DFT results

| compound | space group | system | functional | remark | result |
|---|---|---|---|---|---|
| zincblende ZnS with 41.7% Cd cation substitution | - | zero stress, one Zn28Cd20S48 special quasirandom structure (SQS) | r²SCAN | not checked against measurements | total energy relative to the wurtzite structure -5.9 meV per formula unit |
| non-crystalline In-Ga oxide of metal composition In:Ga = 3:1 | - | O atom (bonded to 2 In and 1 Ga at 1.84 to 2.21 Å), quenched, defect-free, sample ID 5 | r²SCAN with semicore states | such values missed their lab check; a learned potential made the glass | oxygen-17 quadrupolar coupling C_Q 4.11 MHz |
| CHCHCH* → C2H2* + CH* on Co(0001) | - | - | rev-vdW-DF2 | this method missed its lab check; the saddle has no imaginary mode on a rigid slab; DFT didn't follow the whole path | activation energy from the adsorbed reactant 0.64 eV |
| GaAs(110) (clean surface) | - | N atom (bonded to 2 C, and to Ga of the surface) of intact adsorbed Sn(NMe2)4, at a coverage of 0.74/nm² | HSE06 ΔSCF on r²SCAN+rVV10 geometries | its lab check passed, but had no case like this; partly dissociated, with a bond stretched by over 18% | N 1s binding energy (referenced to the vacuum level of the adsorbate-free surface, calibrated to one measured line) 403.05 eV |
| hydroxylated monoclinic ZrO2(001), with 7.5 bridging OH per nm² | - | recoil ejection of H from the surface, kick along the outward normal to the H atom, which has 1 H-O bond to the surface and is outermost, 1.07 nm² cell at 0 K | RPBE on r²SCAN geometries | not checked against measurements | rigid dissociation energy for loss of neutral H (no atoms relaxed) 4.87 eV |
| Hf0.5Zr0.5O2 in the monoclinic P21/c phase, anion-codoped with N (3.12% of anion sites) and F (3.12% of anion sites) | - | zero stress, one Hf16Zr16O60N2F2 special quasirandom structure (SQS) | DFT-LDA | not checked against measurements | shortest axis of the pseudocubic unit cell 5.085 angstrom; bpc (apc ≤ bpc ≤ cpc) 5.154 angstrom; length of the longest pseudocubic cell edge 5.246 angstrom |
| In dangling bond (backed by two As and one O) with added OH near the interface of Al2O3 on In-terminated InAs(001) | - | in InAs, 0.5 Å from the lower cation-terminated InAs(001)/Al2O3 interface (no. 2) | HISS | one site in one model; a nearby site is lower; a lower state of another sort isn't counted; the site was built around H, so may be tight; a lower structure may be missing; the passivant also bonds to other atoms; not checked against measurements | energy of the passivation reaction with O2 and H2 molecules as atom reservoirs, Fermi level at the mid-gap of InAs, exothermic < 0 -3.09 eV; ΔE_pass for H2O → 1/2 H2 passivation (exothermic < 0), EF at midgap of InAs -0.33 eV |
| uncovered (0001) face of ruthenium | - | band of the antisymmetric C-H stretch of CH3 bonded to Si (3 modes per cell) at the reacting site after the step SiMe3* → SiMe2* + Me* (earlier: SiMe3(NMe2) dissociates at its bond to NMe2), slab model with a cell area of 1.0 nm² | rev-vdW-DF2 | such values missed their lab check in r2SCAN+rVV10; the product may have lower forms | intensity-weighted band centre (harmonic) 3006 cm⁻¹ |
| Br-segregated Mo(001)/TiN(001) coincidence interface | - | 1 solute per 0.79 nm², 8:9 surface unit cell match, twist angle 45°, TiN strain -0.7% and -0.7% | r²SCAN | not checked against measurements; an idealized interface, with no sites tried inside the TiN | surface segregation energy, substitutional solute in bulk Mo to the Mo fracture surface, negative if bound -6.92 eV |
| wurtzite Al0.67Sc0.33N(0001) thin-film capacitor with its top and bottom W(110) electrodes shorted together | - | 8 cation planes thick, ordered alloy with zigzag chains of the rarer cation, bcc W strained to fit the film, abrupt single-domain model, with 1 N added for each outermost cation at its top interface, at the top electrode | LDA on r²SCAN+rVV10 geometries | the same calculation in r2SCAN+rVV10 missed its lab check; an electrode reconstructed; includes any change in the interface's bonding | ferroelectric modulation of the electron barrier height (polarisation away from minus towards the electrode) 0.36 eV |
| non-crystalline Ga-Zn oxide of metal composition Ga:Zn = 1:2 | - | O atom (bonded to 2 Ga and 1 Zn; 3.10 Å from the defect) at an O vacancy (charge 0; the missing O was bonded to 3 Ga and 1 Zn; nearest metals Ga at 1.6 Å, Ga at 1.7 Å, Ga at 2.1 Å, Zn at 2.4 Å and Ga at 3.1 Å) | r²SCAN | such values missed their lab check; a learned potential made the glass | oxygen-17 quadrupolar coupling C_Q 4.68 MHz; quadrupolar asymmetry parameter ηQ 0.46 |
| HfZrO4 | Pc | Y_Hf–La_Zr, ordered alloy, lowest-energy configuration for each charge state | HSE | the pair may not be bound; not checked against measurements | charge-state transition level (2-/0) referenced to the VBM 1.09 eV; pressure coefficient of the energy separation from the VBM up to the (0/-2) level 2 meV/GPa; pressure derivative of the (0/-2) level depth below the conduction-band minimum 8 meV/GPa |
| α-Al2O3 | R-3c | Tc_Al, charge 0, spin 1, about C1 symmetry, nucleus: Al with 6 O at 1.83 to 1.98 Å, 3.27 Å from the atom with the most spin | r²SCAN on HSE06 geometries | the isotropic part lacks core polarization | isotropic hyperfine parameter a for ²⁷Al 7.83 MHz; ²⁷Al anisotropic hyperfine constant b (A∥ = a + 2b) 0.86 MHz |
| non-crystalline Ga-Zn oxide of metal composition Ga:Zn = 2:1 | - | H on metal at an O vacancy holding two H (charge +2) | HSE06 on r²SCAN geometries | such values missed their lab check, which had only other elements; a learned potential made the glass; some sites include a lasting rearrangement of the glass | average absolute value of C_Q(²H) across 8 sites 0.076 MHz; ²H C_Q magnitude (min. of 8 sites) 0.060 MHz; ²H quadrupole coupling e²qQ/h (C_Q), largest magnitude among 8 sites 0.095 MHz; 1σ variation over 8 sites in the unsigned ²H NMR quadrupolar coupling C_Q 0.012 MHz; mean absolute value of C_Q(H-2) over the 4 sites bonded to 2 Ga 0.070 MHz; site-averaged ²H quadrupolar coupling magnitude abs(C_Q) over 4 sites bonded to 1 Ga and 1 Zn 0.083 MHz |
| F_S in a puckered GeS single layer without substrate | - | - | HSE | the same atoms are lower as another defect; such values missed their lab check | charge-state transition level (1-/0) referenced to the VBM 1.58 eV; charge-state transition level (1-/0) under the CBM 0.87 eV; absolute (0/-1) transition level (vacuum level = 0) -4.01 eV |
| vacuum-separated ZrO2 (001) slab containing 6 cation layers and constructed from the monoclinic structure (space group P21/c) | - | (2×1) slab cell, clean, 2 Dy-for-Zr substitution and 1 V_O per 54 Å² surface unit cell, dopants in the surface cation plane | r²SCAN+rVV10 | not checked against measurements | Dy incorporation energy per Dy (bixbyite Dy2O3 in, monoclinic ZrO2 out) -0.078 eV per Dy; change in E_vac(dopant side) − E_vac(far side) due to doping -1.12 eV |
| beta-SiC | - | Ga_Si, 3C polytype, charge 0, spin 1/2, about C3v symmetry, nucleus: Si with 4 C at 1.86 to 1.90 Å, 1.86 Å from the atom with the most spin, mean of 3 alike | DD-PBE0 on HSE06 geometries | - | ∫(ρ↑ − ρ↓) dV over the atom's Voronoi cell 0.004 electrons |
| uncovered (110) face of molybdenum | - | B atom (in B2H5; bonded to 4 H and B) of the adsorbed product of the step B2H6 → H* + B2H5* (B2H6 dissociates at its B-H bond), at a coverage of 0.89/nm² | PBEsol ΔSCF on r²SCAN+rVV10 geometries | its lab check passed, but had no case like this; the product may have lower forms | EB(B 1s) (EF = 0, calibrated to one experimental line) 188.72 eV |
| HfOF2 in the amorphous phase | - | reaction Hf* + 4 F* + 4 Ga(NMe2)3(g) → Hf vacancy + Hf(NMe2)4(g) + 4 GaF(NMe2)2(g) at a top Hf atom (originally bonded to 6 F), in-plane supercell area: 1.39 nm2 | RPBE//r²SCAN+rVV10 | r2SCAN+rVV10 missed its lab check on which materials etch; one site of one small amorphous model | overall energy of reaction per atom etched 2.33 eV |
| Si3N4 film on the Si(001) substrate | - | Si atom (bonded to 1 H at 1.61 Å and 3 Si at 2.32 to 2.34 Å; bonded to the added H; 9.1 Å into the Si from the other interface) at interstitial H (charge +1; 8.3 Å into the Si from the interface) in a stack | HSE06 ΔSCF | atoms' shifts narrowly missed their lab check; one small model of the interface; the frozen core made Si's shifts 12% too large in test molecules | Si 2p core-level shift relative to the same atom in the defect-free structure 1.08 eV |
| hydroxylated rutile SnO2(110) bearing 4.7 terminal and 4.7 bridging OH nm⁻², in which Br has replaced 7.0 OH nm⁻² | - | removal of one surface atom as SnBr4(g), in-plane supercell area: 1.29 nm2 | rev-vdW-DF2//r²SCAN+rVV10 | not checked against measurements; an upper bound; sensitive to the slab's thickness | lowest removal energy found among the sites, with any ligands supplied by the surface 4.05 eV |
| the reaction Ti(CH3)2Cp2* → Ti(cyclo[CCHCHCHCH])(CH3)2(Cp)* + H* on Si/Ti-terminated C54-TiSi2(131) (axes a < b < c) | - | - | harmonic transition-state theory on RPBE//rev-vdW-DF2 | an adsorbate's ring lies on the surface, and has nearly left its metal | log10 kb (s⁻¹ per site, unit coverages) at 300 °C 10.4 |
| clean (111) surface of bixbyite In2O3 | - | reaction In(Me2amd)* + H(Me2amd)(g) → In(Me2amd)2* + H* (on O) (Me2amd = N,N'-dimethylacetamidinate) at a top In atom (originally bonded to 5 O), in-plane supercell area: 1.78 nm2 | rev-vdW-DF2//r²SCAN+rVV10 | not checked against measurements; a state may be metastable | ΔE_uptake of the ligand -0.08 eV |
| a-InGaZnO4 (cooling rate 270 K/ps) | - | O atom (bonded to 2 In and 2 Zn; 3.87 Å from the defect) at two interstitial H from a split H2 (charge 0; as one H on metal and a hydroxyl; the metals nearest to either H are Zn at 1.7 Å, In at 2.1 Å, Zn at 2.5 Å, Zn at 2.5 Å and In at 2.7 Å) | r²SCAN | not checked against measurements; a learned potential made the glass; with the core hole its sign may differ | O 1s XPS binding energy shift (initial-state approximation) referenced to the mean of all O sites in the defect-free film 0.24 eV; O 1s binding energy shift in the initial-state approximation, relative to the same atom without the defect 0.09 eV |
| wurtzite GaN | P63mc | La_Ga, +1 charge state with 1 unpaired e⁻ | HSE06 (partly with r²SCAN force constants) + T-matrix | not checked against measurements; the defect's scattering is probably a little low; a charged defect's resonance can depend on the cell's size; leaves out scattering by the defect's spin or reorientation; rough, as its electronic state depends on the k-points | ν_res, lowest resonant scattering frequency of phonons, sharp or broad, from phase shifts 1.8 THz |
| F-terminated Si(100)-(2×1) (one F per dimer atom) | - | I atom (in H2ISi; bonded to Si) of reacted SiH2I2 (split into FH2ISi (with F from the slab, with no bond to the surface) and I (on Si)), at a coverage of 0.85/nm² | r²SCAN ΔSCF on r²SCAN+rVV10 geometries | not checked against measurements; other products may be lower | I 3d5/2 BE shift (reference: I attached to Si in SiH2I2 vapor) -0.63 eV; ΔBE_initial(I 3d5/2) vs. I bonded to Si in SiH2I2(g) 0.46 eV; core-hole screening part of the I 3d5/2 CLS relative to I bonded to Si in an isolated SiH2I2 molecule -1.09 eV |
| HCN(ads) → CH(ads) + N(ads) on NbSi2(10-12) (Si termination, Si precoverage 3.9 nm⁻²) | - | periodic surface cell of 1.53 square nanometres | RPBE//rev-vdW-DF2 | the search may have missed a lower arrangement of the layer; the clean surface was searched harder than the layer | transition-state energy relative to that on the clean surface, both referenced to the gas phase 0.81 eV |
| non-crystalline Ga-Zn oxide of metal composition Ga:Zn = 5:1 | - | Zn atom (bonded to 4 O at 1.95 to 2.10 Å), quenched, defect-free, sample ID 7 | LAK on r²SCAN geometries | such values missed their lab check; a learned potential made the glass; the sign means little, as η is near 1 | ⁶⁷Zn NQCC (C_Q) 18.0 MHz |
| the reaction CCHCHCO* → CHCHC* + CO* on Ir(100) | - | - | r²SCAN+rVV10//rev-vdW-DF2 | not checked against measurements | energy change of the surface reaction, each species adsorbed on its own -0.83 eV |
| reaction Hf(Cp)* → Hf* + (Cp)* on Si-terminated HfSi(210) (axes b < c < a) | - | - | RPBE//rev-vdW-DF2 | a much lower path may exist | activation energy from the adsorbed reactant 2.19 eV |
| amorphous In-Ga-Zn-O (In:Ga:Zn = 1:2:1) | - | H atom (neighbours Zn at 1.60 Å (which has 3 O), Zn at 1.77 Å (3 O); nearest O at 2.62 and 2.81 Å) at interstitial H (charge -1; as H on metal; nearest metals Zn at 1.6 Å, Zn at 1.8 Å, Zn at 2.9 Å, In at 3.3 Å and Ga at 3.5 Å) | LAK on r²SCAN geometries | such values missed their lab check, which had only other elements; a learned potential made the glass; usually not the lowest form at this charge; includes a lasting rearrangement of the glass | C_Q (e²qQ/h) of ²H 0.076 MHz; quadrupolar asymmetry parameter ηQ 0.20 |
| H_i near the o-HfO2(100)/a-SiO2 interface | - | 1.8 Å from interface 1 in a-SiO2, bonded to 1 O for q = +1 and to 1 Si for q = -1 | HISS | one site in one model; a metastable level in HSE06; the H stays a proton, with its electrons on the stack's own atoms; the same calculation in HSE06 missed its lab check | trap level Et(+1/0) referenced to EV of orthorhombic HfO2 5.81 eV; trap level Et(0/-1) referenced to EV of orthorhombic HfO2 2.93 eV |